Computed values

aqueous-phase Si–O bond-breaking reaction between H$_3$PO$_4$ and Si(OH)$_3$-OH, 1 further explicit water, etchant at 1 mol/L, associative path by LC-ωPBE-D3(BJ)/SMD//B3LYP-D4 (remark: this method missed its lab check) -> free energy of activation ΔG$_{act}$ (25 °C, max. rise from reactants or any prior minimum) 53.3 kJ mol⁻¹, per-bond log10 TST rate (rate in s⁻¹) for 1 M etchant at T = 25 °C 3.5
aqueous-phase HF attack cleaving the Ge–N linkage of the GeF$_3$-NHGe(OH)$_3$ cluster representing an oxidized germanium nitride surface, 3 further explicit waters, etchant at 1 mol/L, an alternative to the lowest path found, associative path by r2SCAN-D4/SMD//B3LYP-D4 (remark: this method missed its lab check) -> free energy of activation ΔG$_{act}$ (25 °C, max. rise from reactants or any prior minimum) 54.5 kJ mol⁻¹
Si-N bond breaking by HF$_2$⁻(aq) in SiCN modeled as a SiF$_3$-NHSi(CH$_3$)$_3$ cluster, 3 further explicit waters, etchant at 1 mol/L, associative path by PBE0-D3(BJ)/SMD//B3LYP-D4 (remark: this method missed its lab check; ωB97M-V's Si-N barriers are far below those from measured etch rates) -> free energy of activation ΔG$_{act}$ (25 °C, max. rise from reactants or any prior minimum) 34.7 kJ mol⁻¹, per-bond log10 TST rate (rate in s⁻¹) for 1 M etchant at T = 25 °C 6.7
attack of OH⁻ in water that breaks the Si-Si bond of Si(OSiH$_3$)(SiH$_3$)$_2$-SiH$_3$ (a model cluster for native-oxide-covered silicon), 3 further explicit waters, etchant at 1 mol/L, associative path by r2SCAN-D4/SMD//B3LYP-D4 (remark: this method missed its lab check) -> free energy of activation ΔG$_{act}$ (25 °C, max. rise from reactants or any prior minimum) 29.4 kJ mol⁻¹, per-bond log10 TST rate (rate in s⁻¹) for 1 M etchant at T = 25 °C 7.6
the aqueous cleavage of the Ge-O bond of GeH(SiH3)2-OH (a cluster model of SiGe) by H3PO4, 3 further explicit waters, etchant at 1 mol/L, associative path by PBE0-D3(BJ)/SMD//B3LYP-D4 (remark: this method missed its lab check) -> free energy of activation ΔG$_{act}$ (25 °C, max. rise from reactants or any prior minimum) 41.9 kJ mol⁻¹, per-bond log10 TST rate (rate in s⁻¹) for 1 M etchant at T = 25 °C 5.5
aqueous-phase Si–H bond rupture in the hydrogen-rich nitride or polysilazane model SiH$_2$(NH$_2$)–H induced by OH⁻, 3 further explicit waters, etchant at 1 mol/L, associative path by DLPNO-CCSD(T)/CBS//B3LYP-D4 plus ωB97M-V/SMD solvation (remark: this method missed its lab check) -> free energy of activation ΔG$_{act}$ (25 °C, max. rise from reactants or any prior minimum) 49.8 kJ mol⁻¹, per-bond log10 TST rate (rate in s⁻¹) for 1 M etchant at T = 25 °C 4.1
the aqueous cleavage of the Ge-Ge bond of GeH2(GeH3)-GeH3 (a cluster model of germanium) by OH⁻, 4 further explicit waters, etchant at 1 mol/L, direct path with no adduct by r2SCAN-D4/SMD//B3LYP-D4 (remark: this method missed its lab check; ωB97M-V's barriers for Ge and SiGe are far above those from measured etch rates) -> free energy of activation ΔG$_{act}$ (25 °C, max. rise from reactants or any prior minimum) 99.1 kJ mol⁻¹, per-bond log10 TST rate (rate in s⁻¹) for 1 M etchant at T = 25 °C -4.6
the aqueous cleavage of the Si-N bond of Si(OSiH3)3-NHSiH3 (a cluster model of silicon oxynitride) by HF with H3PO4, 3 further explicit waters, etchant at 1 mol/L, its parts already together, associative path by r2SCAN-D4/SMD//B3LYP-D4 (remark: this method missed its lab check; ωB97M-V's Si-N barriers are far below those from measured etch rates) -> free energy of activation ΔG$_{act}$ (25 °C, max. rise from reactants or any prior minimum) 50.8 kJ mol⁻¹, decadic logarithm of the Eyring–Polanyi rate per bond in s⁻¹ at 25 °C with the pre-formed etchant complex at 1 mol dm⁻³ 3.9
HCl-induced Zr–O bond scission in Zr(OSiH$_3$)$_2$(OH)-OSiH$_3$ (a cluster representing zirconium silicate) in water, 3 further explicit waters, etchant at 1 mol/L, its parts already together, a path on which the metal first binds the new group by r2SCAN-D4/SMD//B3LYP-D4 (remark: this method missed its lab check; B3LYP-D4 and ωB97M-V disagree, so the saddle may be misplaced; the metal has fewer neighbors than in many solids, so may react far more easily than its film; the metal may hold too few waters; ωB97M-V's barriers on metals are below measured ones; forms with a further bridge, which can be much lower, were left out) -> free energy of activation ΔG$_{act}$ (25 °C, max. rise from reactants or any prior minimum) 62.3 kJ mol⁻¹, decadic logarithm of the Eyring–Polanyi rate per bond in s⁻¹ at 25 °C with the pre-formed etchant complex at 1 mol dm⁻³ 1.9
aqueous cleavage of the Ge-Ge bond of Ge(OH)2-Ge on an edge of a ten-atom cage cut from germanium and capped with H, as on a (100) face (a cluster model of germanium) by HF2⁻, 3 further explicit waters, etchant at 1 mol/L, associative path by ωB97M-V/C-PCM//B3LYP-D4 (remark: this method missed its lab check; ωB97M-V's barriers for Ge and SiGe are far above those from measured etch rates) -> free energy of activation ΔG$_{act}$ (25 °C, max. rise from reactants or any prior minimum) 112.4 kJ mol⁻¹, per-bond log10 TST rate (rate in s⁻¹) for 1 M etchant at T = 25 °C -6.9
reaction in which H$_2$O$_2$ in water oxidizes the indium–phosphorus bond of the InP model cluster In(OH)$_2$(H$_2$O)-PH$_2$, 3 further explicit waters, etchant at 1 mol/L, an alternative to the lowest path found, multistep oxidation by r2SCAN-D4/SMD//B3LYP-D4 (remark: this method missed its lab check; the metal has fewer neighbors than in many solids, so may react far more easily than its film; the metal may hold too few waters; ωB97M-V's barriers on metals are below measured ones) -> free energy of activation ΔG$_{act}$ (25 °C, max. rise from reactants or any prior minimum) 73.5 kJ mol⁻¹
the aqueous oxidation of the Si-H bond of Si(SiH3)2(OH)-H (a cluster model of silicon) by H2O2 with NH3, 3 further explicit waters, etchant at 1 mol/L, its parts already together, multistep oxidation by PBE0-D3(BJ)/SMD//B3LYP-D4 (remark: this method missed its lab check) -> free energy of activation ΔG$_{act}$ (25 °C, max. rise from reactants or any prior minimum) 81.3 kJ mol⁻¹, decadic logarithm of the Eyring–Polanyi rate per bond in s⁻¹ at 25 °C with the pre-formed etchant complex at 1 mol dm⁻³ -1.4
the aqueous cleavage of the Si-C bond of Si(OH)3-CH2F (a cluster model of a low-k film, as made or after a plasma) by HF2⁻, 3 further explicit waters, etchant at 1 mol/L, associative path by DLPNO-CCSD(T)/CBS//B3LYP-D4 plus ωB97M-V/SMD solvation (remark: this method missed its lab check; B3LYP-D4 and ωB97M-V disagree, so the saddle may be misplaced) -> free energy of activation ΔG$_{act}$ (25 °C, max. rise from reactants or any prior minimum) 135.0 kJ mol⁻¹, per-bond log10 TST rate (rate in s⁻¹) for 1 M etchant at T = 25 °C -10.9
the aqueous cleavage of the Ge-O bond of Ge(OGeH3)2(OH)-OGeH3 (a cluster model of GeO2) by acid hydrolysis with H3O⁺, 3 further explicit waters, etchant at 1 mol/L, associative path by PBE0-D3(BJ)/SMD//B3LYP-D4 (remark: this method missed its lab check; probably too high, as the hydronium must stay beside the bond) -> free energy of activation ΔG$_{act}$ (25 °C, max. rise from reactants or any prior minimum) 46.0 kJ mol⁻¹, per-bond log10 TST rate (rate in s⁻¹) for 1 M etchant at T = 25 °C 4.7
the aqueous cleavage of the B-O bond of B(OH)F-OSi(OH)3 (a cluster model of borosilicate glass) by HO2⁻ (keeping its O-O bond), 3 further explicit waters, etchant at 1 mol/L, an alternative to the lowest path found, associative path by ωB97M-V/SMD//B3LYP-D4 (remark: this method missed its lab check) -> free energy of activation ΔG$_{act}$ (25 °C, max. rise from reactants or any prior minimum) 83.1 kJ mol⁻¹
Si–N bond cleavage in the silicon nitride cluster model Si(NH$_2$)(OH)$_2$-NH$_2$ by HF with HCl in aqueous solution, 3 further explicit waters, etchant at 1 mol/L, its parts already together, a second alternative to the lowest path found, associative path by ωB97M-V/C-PCM//B3LYP-D4 (remark: this method missed its lab check; ωB97M-V's Si-N barriers are far below those from measured etch rates) -> free energy of activation ΔG$_{act}$ (25 °C, max. rise from reactants or any prior minimum) 47.2 kJ mol⁻¹